Simulation summary

- Ti<sub>3</sub>Ir<sub>4</sub>In in P4/mmm, No. 123, mercury on the indium site, 1 in 4: DFT (r2SCAN) unit cell dimension a 4.146 Å, c-axis length 7.130 Å, avg. dopant–NN distance (12 neighbors) 2.835 Å, ΔV<sub>atom</sub>/V<sub>atom</sub> 0.025 %
- LaIrGa<sub>3</sub> in I4mm, No. 107: DFT (r2SCAN) unit cell dimension a 4.332 Å, c-axis length 10.59 Å, calculated density 9.031 g/cm^3, average nearest-neighbour interatomic distance 2.620 Å, min. internuclear distance 2.438 Å
- kotulskite (palladium monotelluride), bismuth on the tellurium site, 1 in 16: DFT (r2SCAN) unit cell dimension a 4.189 Å, c-axis length 5.733 Å, avg. dopant–NN distance (6 neighbors) 2.866 Å, ΔV<sub>atom</sub>/V<sub>atom</sub> 0.228 %
- SrLaPt<sub>2</sub>As<sub>2</sub> in P-3m1, No. 164: DFT (r2SCAN) unit cell dimension a 4.318 Å, c-axis length 8.598 Å, calculated density 9.170 g/cm^3, average nearest-neighbour interatomic distance 2.754 Å, min. internuclear distance 2.493 Å
- calcium titanate-type magnesium aluminium oxide, iridium on the aluminum site, 1 in 12: hybrid DFT (HSE06) unit cell dimension a 2.794 Å, unit-cell parameter b 9.217 Å, c-axis length 9.403 Å, avg. dopant–NN distance (6 neighbors) 2.036 Å, ΔV<sub>atom</sub>/V<sub>atom</sub> 1.914 %
- rhombohedral bismuth iron oxide in R3c, No. 161, manganese on the iron site, 1 in 6: DFT (r2SCAN) unit cell dimension a 5.553 Å, c-axis length 13.83 Å, avg. dopant–NN distance (6 neighbors) 2.014 Å, ΔV<sub>atom</sub>/V<sub>atom</sub> -0.034 %
- LiZrNiIn in F-43m, No. 216, platinum on the nickel site, 1 in 8: DFT (r2SCAN) unit cell dimension a 6.341 Å, avg. dopant–NN distance (8 neighbors) 2.803 Å, ΔV<sub>atom</sub>/V<sub>atom</sub> 1.285 %
- t-zirconium(IV) oxide, zinc on the zirconium site, 1 in 8: DFT (PBEsol) unit cell dimension a 3.612 Å, c-axis length 5.078 Å, avg. dopant–NN distance (4 neighbors) 1.977 Å, ΔV<sub>atom</sub>/V<sub>atom</sub> -0.414 %
- Ga7AlAs8 in Cmm2, Si substituting for As (site 1 of 4), 1 in 16: DFT (r2SCAN) unit cell dimension a 7.981 Å, unit-cell parameter b 16.04 Å, c-axis length 5.676 Å, avg. dopant–NN distance (4 neighbors) 2.387 Å, ΔV<sub>atom</sub>/V<sub>atom</sub> -0.221 %
- Cr3Ge in Pm-3n, Pd substituting for Ge, 12.5% Pd: DFT (r2SCAN) unit cell dimension a 4.556 Å, avg. dopant–NN distance (12 neighbors) 2.577 Å, ΔV<sub>atom</sub>/V<sub>atom</sub> 0.636 %
- IrCo<sub>7</sub>Si<sub>8</sub> in R3, No. 146, manganese on the cobalt site (site 3 of 3), 1 in 14: DFT (r2SCAN) unit cell dimension a 6.282 Å, c-axis length 15.41 Å, avg. dopant–NN distance (13 neighbors) 2.544 Å, ΔV<sub>atom</sub>/V<sub>atom</sub> 0.461 %
- SnAgLa3S7 in P6_3, #173, P replacing S (site 2 of 3), 1 in 14: hybrid DFT (HSE06) unit cell dimension a 10.52 Å, c-axis length 5.993 Å, average distance from the dopant site to its nearest neighbor 2.476 Å, ΔV<sub>atom</sub>/V<sub>atom</sub> -0.034 %
- MgTa<sub>3</sub>B<sub>8</sub> in P6/mmm, No. 191, silver on the magnesium site, 1 in 4: DFT (r2SCAN) unit cell dimension a 3.073 Å, c-axis length 13.72 Å, avg. dopant–NN distance (12 neighbors) 2.599 Å, ΔV<sub>atom</sub>/V<sub>atom</sub> 1.128 %
- TiCuAl<sub>2</sub> in Cm, No. 8: DFT (r2SCAN) unit cell dimension a 4.835 Å, unit-cell parameter b 2.792 Å, c-axis length 9.030 Å
- Rb<sub>11</sub>RaK<sub>8</sub>Cu<sub>4</sub>Sb<sub>8</sub> in R3m, No. 160: DFT (PBEsol) unit cell dimension a 12.02 Å, c-axis length 28.36 Å
- CdInPS in R3m, No. 160: hybrid DFT (HSE06) unit cell dimension a 4.165 Å, c-axis length 20.47 Å, calculated density 4.701 g/cm^3, average nearest-neighbour interatomic distance 2.537 Å, min. internuclear distance 2.532 Å